Simulation summary

(100)-oriented KCaAsTe3 surface (No. 14) | r²SCAN+rVV10 | ΔE_ads (molecularly adsorbed H2, this calculation's functional) -0.08 eV